{"compound": "t-phase (P42/nmc) ZrO₂ with Y and Si dopants on 6.25% and 3.12% of the cation sites and compensating vacancies on 1.56% of the O sublattice", "system": "fully relaxed Zr₂₉Y₂SiO₆₃ supercell, one special quasi-random structure", "method": "HSE06 on r2SCAN+rVV10 geometries", "remark": "not checked against measurements", "calculated band gap Eg (counting any defect levels) [eV]": 5.7}
{"compound": "antipolar orthorhombic (Pbca) HfO2 with Ta on 3.12% of the cation sites and N on 1.56% of the anion sites", "system": "stress-free, one quasi-random Hf31TaO63N cell", "method": "HSE06 on r2SCAN+rVV10 geometries", "remark": "not checked against measurements", "calculated band gap Eg (counting any defect levels) [eV]": 5.3}
{"compound": "h-BN-like AlN with 33.3% Gd substitution on the cation sublattice, layers constrained to be planar", "system": "epitaxially strained to the (0001) plane of the wurtzite phase at +1% biaxial strain, single Al₃₂Gd₁₆N₄₈ SQS", "method": "r2SCAN+rVV10", "remark": "the same calculation in HSE06 missed its lab check; 4f levels left out", "calculated band gap Eg (counting any defect levels) [eV]": 1.7}
{"compound": "Hf₀.₅Zr₀.₅O₂ in the tetragonal P42/nmc phase", "system": "lattice-matched to the polar phase's (001) plane under -2% biaxial strain, own minimum-energy orientation, cation disorder from a single Hf₁₆Zr₁₆O₆₄ SQS", "method": "HSE06 on r2SCAN+rVV10 geometries", "remark": "not checked against measurements", "calculated band gap Eg [eV]": 5.8}
{"compound": "parallel bilayer of CdI2-type ZnCl2 on H-MoTe2 in AbA CaB stacking", "system": "stacking sequence read from the bottom up, capital letters denote anions, lattice-matched by strain", "method": "r2SCAN+rVV10", "remark": "not checked against measurements", "calculated band gap Eg [eV]": 1.2}
{"compound": "strontium-doped HfO₂ in the polar Pca2_1 phase, Sr on 6.25% of cation sites with compensating V_O on 3.12% of O sites", "system": "(001)-oriented film at 0% biaxial strain, single Hf₃₀Sr₂O₆₂ special quasirandom structure", "method": "HSE06 on r2SCAN+rVV10 geometries", "remark": "not checked against measurements", "calculated band gap Eg (counting any defect levels) [eV]": 5.2}
{"compound": "(10-10)-plane 180° domain wall of wz-ZnS", "system": "zigzag IDB*, +4% biaxial strain in the c-plane", "method": "HSE06 on r2SCAN+rVV10 geometries", "remark": "not checked against measurements; small changes of the gap are unreliable", "calculated band gap Eg (of a single domain, on the supercell's k-mesh) [eV]": 3.0, "calculated band gap Eg (with the walls, on the supercell's k-mesh) [eV]": 3.0, "upward shift of the valence band top from its single-domain position [eV]": 0.02, "ΔE_CBM (vs. single domain) [eV]": 0.00}
{"compound": "a 5-layer stack of BN in Ab Bc Ca Ac Ba stacking", "system": "sites lettered from the bottom, anions in capitals", "method": "HSE06 on r2SCAN+rVV10 geometries", "remark": "not checked against measurements", "calculated band gap Eg [eV]": 5.3}
{"compound": "rutile TiO₂ supercell (8 formula units) containing 1 oxygen vacancy and 2 Al substituting for Ti", "system": "film orientation: (100), biaxial strain: -2%, space group: P1, configuration: lowest in energy found", "method": "HSE06 on r2SCAN+rVV10 geometries", "remark": "not checked against measurements", "calculated band gap Eg [eV]": 3.8}
{"compound": "Pca2₁ ZrO₂ with 6.25% Ce on the cation sites", "system": "lattice-matched to the polar phase's (111) plane under -1% biaxial strain, own minimum-energy orientation, cation disorder from a single Zr₃₀Ce₂O₆₄ SQS", "method": "HSE06 on r2SCAN+rVV10 geometries", "remark": "not checked against measurements", "calculated band gap Eg (counting any defect levels) [eV]": 4.0}
{"compound": "h-BN-like AlN with 33.3% In substitution on the cation sublattice, layers constrained to be planar", "system": "epitaxially strained to the (0001) plane of the wurtzite phase at 0% biaxial strain, single Al₃₂In₁₆N₄₈ SQS", "method": "HSE06 on r2SCAN+rVV10 geometries", "remark": "this method missed its lab check", "calculated band gap Eg (counting any defect levels) [eV]": 3.0}
{"compound": "180° DW on (100) in o-HfO₂ (Pca21)", "system": "0% a-axis and +1.5% b-axis strain transverse to the polar axis, tetragonal pattern maintained, polar layers half a cell out of registry", "method": "HSE06 on r2SCAN+rVV10 geometries", "remark": "not checked against measurements", "calculated band gap Eg (of a single domain, on the supercell's k-mesh) [eV]": 6.1, "calculated band gap Eg (with the walls, on the supercell's k-mesh) [eV]": 6.0, "upward shift of the valence band top from its single-domain position [eV]": 0.00, "ΔE_CBM (vs. single domain) [eV]": -0.09}
{"compound": "rutile TiO2", "system": "(100) film strained 50% of the way to the lattice of RhO2, space group Pnn2", "method": "DD-PBE0 on r2SCAN+rVV10 geometries", "remark": "not checked against measurements", "calculated band gap Eg [eV]": 3.0}
{"compound": "B1 MgO with 1 substitutional Be on the Mg sublattice per 16-formula-unit supercell", "system": "film of Cm symmetry, (001) orientation, epitaxially clamped to TiN", "method": "DD-PBE0 on r2SCAN+rVV10 geometries", "remark": "not checked against measurements", "calculated band gap Eg [eV]": 7.7}
{"compound": "AlN (wurtzite), Zn content 4.17% and Ge content 4.17% of cation sites", "system": "fully relaxed Al₄₄Zn₂Ge₂N₄₈ supercell, one special quasi-random structure", "method": "DFT (LDA)", "remark": "the same calculation in HSE06 missed its lab check", "calculated band gap Eg (counting any defect levels) [eV]": 3.7}
{"compound": "the 180° domain wall on (11-20) in wurtzite AlN", "system": "the armchair inversion boundary, at +4% biaxial strain across the polar axis", "method": "r2SCAN+rVV10", "remark": "not checked against measurements; small changes of the gap are unreliable", "calculated band gap Eg (of a single domain, on the supercell's k-mesh) [eV]": 4.1, "calculated band gap Eg (with the walls, on the supercell's k-mesh) [eV]": 4.0, "upward shift of the valence band top from its single-domain position [eV]": 0.07, "ΔE_CBM (vs. single domain) [eV]": -0.03}
{"compound": "La/Nb-codoped ZrO₂ in the antipolar Pbca phase, 6.25 cation% La and 6.25 cation% Nb", "system": "fully relaxed Zr₂₈La₂Nb₂O₆₄ supercell, one special quasi-random structure", "method": "HSE06 on r2SCAN+rVV10 geometries", "remark": "not checked against measurements", "calculated band gap Eg (counting any defect levels) [eV]": 4.6}
{"compound": "barium-doped Hf₀.₅Zr₀.₅O₂ in the polar Pca2_1 phase, Ba on 6.25% of cation sites with compensating V_O on 3.12% of O sites", "system": "zero external stress, single Hf₁₅Zr₁₅Ba₂O₆₂ SQS cell, concerted ferroelectric switching by O migration across the cation layers via Pbcm", "method": "HSE06 on r2SCAN+rVV10 geometries", "calculated band gap Eg (at the transition state) [eV]": 5.1}
{"compound": "Pca2₁ ZrO₂ with 6.25% Si on the cation sites", "system": "(001) film, equibiaxial strain -3%, one SQS realization (Zr₃₀Si₂O₆₄), lowest unconstrained path found for polarization switching in 32 f.u.", "method": "HSE06 on r2SCAN+rVV10 geometries", "calculated band gap Eg (at the transition state) [eV]": 5.4}
{"compound": "CaTiO₃ in the perovskite structure with 2 La and 2 Al substituting for Ca and Ti, respectively, per 8 f.u.", "system": "one SQS supercell relaxed to zero stress, P1 symmetry", "method": "DFT-PBEsol", "remark": "not checked against measurements", "calculated band gap Eg [eV]": 2.3}
{"compound": "Pca2₁ Hf₀.₂₅Zr₀.₇₅O₂ with 6.25% Ge on the cation sites", "system": "fully relaxed Zr₂₃Hf₇Ge₂O₆₄ supercell, one special quasi-random structure", "method": "DFT (LDA)", "remark": "not checked against measurements", "calculated band gap Eg (counting any defect levels) [eV]": 3.7}
{"compound": "silicon-doped ZrO₂ in the monoclinic P21/c structure (12.5% of cation sites, layer-by-layer filling of adjoining cation planes perpendicular to the ferroelectric phase's a axis)", "system": "σ = 0, Zr₂₈Si₄O₆₄ supercell", "method": "HSE06 on r2SCAN+rVV10 geometries", "remark": "not checked against measurements", "calculated band gap Eg (counting any defect levels) [eV]": 5.0}
{"compound": "layered Al-doped Pca2₁ HfO₂, Al on 12.5% of cation sites filling adjacent cation planes ⊥ b in turn, with compensating vacancies on 3.12% of O sites", "system": "σ = 0, Hf₂₈Al₄O₆₂ supercell", "method": "HSE06 on r2SCAN+rVV10 geometries", "remark": "not checked against measurements", "calculated band gap Eg (counting any defect levels) [eV]": 5.6}
{"compound": "perovskite SrTiO₃:Zr (1 Zr_Ti per 4 f.u.)", "system": "film orientation: (110), biaxial strain: +2%, SG: P1", "method": "DFT (LDA)", "remark": "not checked against measurements; for one orientation of the dopants", "calculated band gap Eg [eV]": 2.2}
{"compound": "a CuInP2S6-type monolayer of CuInP2S6", "system": "at +1% biaxial strain, relaxed from a polar start, dipole pointing up", "method": "HSE06 on r2SCAN+rVV10 geometries", "remark": "not checked against measurements", "calculated band gap Eg [eV]": 2.7}
{"compound": "Be/Ta co-substituted anatase TiO₂ with 1 Be and 2 Ta on the Ti sublattice per 16 f.u.", "system": "stress-free P1 structure, lowest-energy arrangement identified", "method": "DD-PBE0 on r2SCAN+rVV10 geometries", "remark": "not checked against measurements", "calculated band gap Eg [eV]": 3.6}
{"compound": "w-GaN with Ca at 6.25% of the metal sites and charge-balancing vacancies at 2.08% of the N sites", "system": "zero external stress, single Ga₄₅Ca₃N₄₇ SQS cell, concerted ferroelectric switching via layered hexagonal geometry", "method": "HSE06 on r2SCAN+rVV10 geometries", "calculated band gap Eg (at the transition state) [eV]": 1.6}
{"compound": "In/Ta co-substituted ZrO₂ (monoclinic, P21/c) with cation fractions of 12.5% and 12.5%, respectively", "system": "fully relaxed Zr₂₄In₄Ta₄O₆₄ supercell, one special quasi-random structure", "method": "HSE06 on r2SCAN+rVV10 geometries", "remark": "not checked against measurements", "calculated band gap Eg (counting any defect levels) [eV]": 4.9}
{"compound": "Ruddlesden-Popper Ca2HfO4", "system": "(001) film at 0% biaxial strain, space group Pbca", "method": "DD-PBE0 on r2SCAN+rVV10 geometries", "remark": "not checked against measurements", "calculated band gap Eg [eV]": 6.8}
{"compound": "polar orthorhombic (Pca21) ZrO2 with Sc on 6.25% of the cation sites and F on 3.12% of the anion sites", "system": "stress-free, one quasi-random Zr30Sc2O62F2 cell, uniform polarization reversal with the polar and spacer layers swapping roles", "method": "HSE06 on r2SCAN+rVV10 geometries", "remark": "the band's highest image may be no saddle; another path to the same state is lower", "calculated band gap Eg (at the transition state) [eV]": 6.2}
{"compound": "wurtzite AlN containing 16.7 at.% gadolinium relative to total cations", "system": "(0001)-oriented film at +3% biaxial strain, single Al₄₀Gd₈N₄₈ special quasirandom structure", "method": "HSE06 on r2SCAN+rVV10 geometries", "remark": "this method missed its lab check; 4f levels left out", "calculated band gap Eg (counting any defect levels) [eV]": 4.2}
{"compound": "t-phase (P42/nmc) ZrO₂ with La and Ce dopants on 6.25% and 3.12% of the cation sites and compensating vacancies on 1.56% of the O sublattice", "system": "fully relaxed Zr₂₉La₂CeO₆₃ supercell, one special quasi-random structure", "method": "HSE06 on r2SCAN+rVV10 geometries", "remark": "not checked against measurements", "calculated band gap Eg (counting any defect levels) [eV]": 4.0}